Calculated properties

According to r2SCAN on HSE06 geometries, a magnesium–tin defect pair (Mg_Hf–Sn_Hf) in m-HfO2 (charge -1, spin 1/2, about C1 symmetry, nucleus: O with 2 Hf at 1.98 to 2.01 Å and 1 Mg at 2.13 Å, 2.73 Å from the atom with the most spin) (remark: this charge is never the stable one) has an e²qQ/h for ¹⁷O of 1.45 MHz and a Voronoi spin population of the atom of 0.055 electrons.
At the r2SCAN on HSE06 geometries level, a titanium–vacancy defect pair (Ti_Zr–V_O) in monoclinic ZrO2 (space group P2_1/c, No. 14) (charge +1, spin 1/2, on the O site with 3 Zr at a mean 2.09 Å, about C1 symmetry, nucleus: O with 1 Ti at 2.12 Å and 3 Zr at 2.14 to 2.25 Å, 2.12 Å from the atom with the most spin) shows an e²qQ/h for ¹⁷O of 0.33 MHz and a Voronoi spin population of the atom of 0.016 electrons.
At the r2SCAN on HSE06 geometries level, platinum at an interstitial site in sapphire (Al2O3) (charge +1, spin 1/2, about C1 symmetry, nucleus: O with 4 Al at 1.91 to 2.03 Å and 1 Pt at 2.31 Å, 2.31 Å from the atom with the most spin) shows an e²qQ/h for ¹⁷O of 1.55 MHz and a Voronoi spin population of the atom of 0.087 electrons.
At the r2SCAN on HSE06 geometries level, an aluminum–scandium defect pair (Al_Mg–Sc_Mg) in B1 MgO (charge +1, spin 1/2, about C2v symmetry, nucleus: O with 6 Mg at 2.08 to 2.13 Å, 3.62 Å from the atom with the most spin, mean of 4 alike) shows an e²qQ/h for ¹⁷O of -0.32 MHz and a Voronoi spin population of the atom of 0.005 electrons.